With r²SCAN+rVV10, we obtain for a polar o-phase (Pca21) ZrO$_{2}$ (010) film with 6 layers of metal ions and vacuum on both sides (polar axis c, with 1 × (O replaced by NH) on each face per 27 Å² cell) (remark: not checked against measurements; sensitive to the arrangement of H; the k-mesh can miss a band edge) a two-surface average ionization energy (IE) of 5.73 eV, an electron affinity referenced to the mean vacuum level of the two surfaces of 2.83 eV and a calculated electronic band gap (counting any surface states) of 2.90 eV. With HSE06 on r²SCAN+rVV10 geometries, we obtain for a free-standing (001) film of 6 cation layers cut from tetragonal (P42/nmc) Hf0.5Zr0.5O2 (indexed on a 3.6 × 3.6 × 5.2 Å cell, Hf and Zr in alternate planes, with 1 HCl taken up on each face per 26 Å² cell) (remark: not checked against measurements; the film left that phase as it relaxed, and what it became depends on the search; sensitive to the arrangement of H; the k-mesh can miss a band edge) a two-surface average ionization energy (IE) of 8.55 eV, an electron affinity referenced to the mean vacuum level of the two surfaces of 3.60 eV and a calculated electronic band gap (counting any surface states) of 4.94 eV. With HSE06 on r²SCAN+rVV10 geometries, we obtain for a polar o-phase (Pca21) HfO$_{2}$ (001) film with 2 layers of metal ions and vacuum on both sides (polar axis c, with 2 × (O replaced by 2 F) on each face per 26 Å² cell, faces named by its polarization as cut) (remark: not checked against measurements; the film left that phase as it relaxed, and what it became depends on the search; the k-mesh can miss a band edge) an ionisation potential at the positive polar surface of 8.65 eV, an ionisation potential at the negatively polarised face of 8.65 eV, a χ (P⁺ surface) of 2.14 eV, an electron affinity (negative polarization face) of 2.13 eV and a calculated electronic band gap (counting any surface states) of 6.51 eV.